Task: estimate the PBEsol result for Cs2TaNbO6 (Fm-3m, No. 225).
Answer: arithmetic mean of the Voigt and Reuss shear moduli 122.0 GPa, VRH Young's modulus 300.6 GPa, elastic tensor component C11 366.0 GPa, elastic tensor component C12 96.94 GPa and elastic tensor component C44 114.4 GPa

Task: estimate the MACE-MPA-0 (machine-learned potential) result for WRu2Co (P4/mmm, No. 123).
Answer: arithmetic mean of the Voigt and Reuss shear moduli 153.2 GPa, VRH Young's modulus 394.9 GPa, elastic tensor component C11 496.3 GPa, elastic tensor component C12 211.0 GPa, elastic tensor component C13 250.3 GPa and elastic tensor component C33 399.1 GPa

Task: estimate the EAM (force field) result for AuNi2 (I4/mmm, No. 139).
Answer: arithmetic mean of the Voigt and Reuss shear moduli 30.69 GPa, VRH Young's modulus 85.84 GPa, elastic tensor component C11 144.3 GPa, elastic tensor component C12 139.3 GPa, elastic tensor component C13 137.8 GPa and elastic tensor component C33 155.1 GPa

Task: estimate the PET-OMat-S (machine-learned potential) result for TaVN2 (Imm2, No. 44).
Answer: arithmetic mean of the Voigt and Reuss shear moduli 228.2 GPa, VRH Young's modulus 558.3 GPa, Poisson's ratio from the Hill-averaged bulk and shear moduli 0.223, polycrystalline longitudinal sound velocity 7.646 km/s, v_t (polycrystal) 4.566 km/s and θ_D^el 701.7 K

Q: What does PET-MAD-S 1.6 (machine-learned potential) give for HfNbC2 (P4/mmm, No. 123)?
A: The arithmetic mean of the Voigt and Reuss shear moduli is 177.7 GPa, the VRH Young's modulus is 431.7 GPa, the elastic tensor component C11 is 489.3 GPa, the elastic tensor component C12 is 177.0 GPa, the elastic tensor component C13 is 88.81 GPa and the elastic tensor component C33 is 580.8 GPa.

Task: estimate the PET-MAD-S 1.6 (machine-learned potential) result for InGa2AlSb4 (R3m, No. 160).
Answer: arithmetic mean of the Voigt and Reuss shear moduli 25.21 GPa, VRH Young's modulus 64.08 GPa, elastic tensor component C11 84.32 GPa, elastic tensor component C12 29.22 GPa, elastic tensor component C13 24.55 GPa and elastic tensor component C33 94.20 GPa

Task: estimate the PBE result for NaScPBr (R3m, No. 160).
Answer: arithmetic mean of the Voigt and Reuss shear moduli 19.27 GPa, VRH Young's modulus 48.92 GPa, elastic tensor component C11 77.12 GPa, elastic tensor component C12 26.68 GPa and elastic tensor component C13 16.83 GPa

Task: estimate the PET-OMat-S (machine-learned potential) result for LiCdBi (F-43m) (on the lattice of LiMgBi).
Answer: arithmetic mean of the Voigt and Reuss shear moduli 22.63 GPa, VRH Young's modulus 57.17 GPa, elastic tensor component C11 63.58 GPa, elastic tensor component C12 28.58 GPa, elastic tensor component C44 26.87 GPa and Poisson's ratio from the Hill-averaged bulk and shear moduli 0.263